Simulation summary

Rb2CrF5 (Pnma) by r2SCAN+rVV10 → crystal density 4.21 g/cc, E_compound − E_competing phases -34 meV/atom, E_coh 4.43 eV/atom
ScInTe3 (Cmc21, No. 36) by optB86b-vdW → crystal density 5.52 g/cc, E_compound − E_competing phases 23 meV/atom
ordered CoGa0.5Al0.5 (Fm-3m, No. 225) by DFT (r2SCAN) → crystal density 7.74 g/cc, E_compound − E_competing phases 2 meV/atom, E_coh 4.33 eV/atom, electronic density of states at the Fermi level N(EF) 0.21 per eV per atom
Mg14ZnMnO16 (P4/mmm, No. 123) by r2SCAN+U → crystal density 3.94 g/cc, E_compound − E_competing phases 13 meV/atom
orthorhombic perovskite ErAlO3 by hybrid DFT (HSE06) → crystal density 8.07 g/cc, E_compound − E_competing phases 6 meV/atom
ScSbS3 (P21/m, No. 11) by r2SCAN+rVV10 → crystal density 3.76 g/cc, E_compound − E_competing phases 48 meV/atom, E_coh 4.47 eV/atom
CsBaPS4 (Pnma, No. 62) by DFT (r2SCAN) → crystal density 3.47 g/cc, E_compound − E_competing phases -43 meV/atom, E_coh 3.99 eV/atom
KGeON (Pca21, No. 29) by DFT (r2SCAN) → crystal density 3.88 g/cc, E_compound − E_competing phases -66 meV/atom, E_coh 4.26 eV/atom